Calculated properties

Q: What does r2SCAN meta-GGA give for the (110) facet of tetragonal Ir$_{3}$Si (space group I4/mcm) (top layer Ir$_{2}$Si$_{2}$, then Ir)?
A: The vacuum work function is 4.98 eV.

Task: estimate the r2SCAN meta-GGA result for the (0001) surface of ErPdZn (space group P-62m) (ending in Pd2Zn3 over Er3Pd).
Answer: vacuum work function 4.07 eV

Task: estimate the r2SCAN meta-GGA result for the (110) surface of ScRuGa (space group Imma) (ending in half a plane of RuGa over Sc).
Answer: vacuum work function 3.93 eV

Q: What does r2SCAN meta-GGA give for the (001) facet of monoclinic NiW$_{2}$P$_{3}$ (space group C2/m) (top layer a half-occupied layer of P, then P and W)?
A: The vacuum work function is 4.69 eV.

Q: What does r2SCAN meta-GGA give for Y2IrPtSi4(001) surface (space group #38) (Pt-terminated, with 2 Si beneath)?
A: The vacuum work function is 4.79 eV.

Task: estimate the r2SCAN meta-GGA result for the (141) facet of orthorhombic Ni$_{7}$Ge$_{4}$ (space group Imm2) (top layer NiGe$_{2}$, then 4 Ni).
Answer: vacuum work function 4.77 eV

Q: What does r2SCAN meta-GGA give for the (001) facet of monoclinic PtY$_{6}$Se$_{2}$S$_{3}$ (space group C2/m) (top layer Se, then Y)?
A: The vacuum work function is 3.61 eV.

Task: estimate the r2SCAN meta-GGA result for the (0001) surface of PrAuSn (space group P63/mmc) (ending in half a plane of Pr over AuSn).
Answer: vacuum work function 2.25 eV

Task: estimate the r2SCAN meta-GGA result for the (001) facet of tetragonal NiSrGe$_{3}$ (space group I4mm) (top layer a half-occupied layer of Sr, then Ni).
Answer: vacuum work function 1.85 eV

Q: What does r2SCAN meta-GGA give for the (101) facet of tetragonal IrNb$_{2}$Ta (space group P4$_{2}$/mmc) (top layer 2 Nb, then TaNb)?
A: The vacuum work function is 4.02 eV.

Q: What does r2SCAN meta-GGA give for the (001) facet of orthorhombic SnTi$_{3}$ (top layer SnTi3, then SnTi3)?
A: The vacuum work function is 4.15 eV.

Q: What does r2SCAN meta-GGA give for the (10$\bar{1}$0) facet of trigonal In$_{3}$Y$_{9}$N$_{2}$ (space group P$\bar{3}$m1) (top layer a half-occupied layer of YIn, then 2 Y)?
A: The vacuum work function is 3.32 eV.

Q: What does r2SCAN meta-GGA give for the (0001) facet of rhombohedral PtAg$_{6}$F$_{12}$ (space group R$\bar{3}$) (top layer 3 F, then 3 F and 3 Ag)?
A: The vacuum work function is 6.36 eV.

Q: What does r2SCAN meta-GGA give for the (001) facet of monoclinic Zn$_{3}$Cu$_{2}$Sc$_{2}$ (space group C2/m) (top layer Zn, then Sc)?
A: The vacuum work function is 4.17 eV.

Task: estimate the r2SCAN meta-GGA result for the (311) facet of cubic Mo$_{4}$GaSe$_{8}$ (space group F$\bar{4}$3m) (top layer Se, then Se, Ga (out of GaMo) and 2 Mo).
Answer: vacuum work function 5.13 eV

Q: What does r2SCAN meta-GGA give for the (101) facet of tetragonal Au$_{2}$Ti (space group I4/mmm) (top layer a half-occupied layer of Au, then Ti)?
A: The vacuum work function is 4.43 eV.

Task: estimate the r2SCAN meta-GGA result for the (001) facet of orthorhombic Ag$_{4}$Ca$_{3}$Ge$_{4}$ (space group Immm) (top layer a half-occupied layer of Ca, then CaGe$_{2}$).
Answer: vacuum work function 2.47 eV

Q: What does r2SCAN meta-GGA give for the (100) facet of tetragonal Ir$_{2}$YSi$_{2}$ (space group P4/nmm) (top layer Ir2YSi2, then Ir2YSi2)?
A: The vacuum work function is 4.33 eV.

Q: What does r2SCAN meta-GGA give for the (110) surface of MnV5O12 (space group C2) (ending in half a plane of O over VO (out of VO2) and O)?
A: The vacuum work function is 5.87 eV.

Task: estimate the r2SCAN meta-GGA result for the (001) surface of CaPtGe2 (space group Cmcm) (ending in CaGe2 over Ge).
Answer: vacuum work function 3.77 eV

Q: What does r2SCAN meta-GGA give for the (100) facet of monoclinic Nb$_{5}$HfC$_{4}$ (space group C2/m) (top layer Nb$_{2}$C, then HfNbC$_{2}$)?
A: The vacuum work function is 4.20 eV.

Q: What does r2SCAN meta-GGA give for Tm2NiSn6(001) surface (space group #65) (NiSn4-terminated, with Tm2Sn2 beneath)?
A: The vacuum work function is 4.63 eV.

Q: What does r2SCAN meta-GGA give for the (011) facet of orthorhombic Zr$_{2}$ScN$_{2}$ (space group Immm) (top layer Zr, then N)?
A: The vacuum work function is 3.58 eV.

Task: estimate the r2SCAN meta-GGA result for the (010) facet of orthorhombic Ga$_{3}$Pd$_{5}$ (space group Pbam) (top layer Pd, then Ga).
Answer: vacuum work function 4.49 eV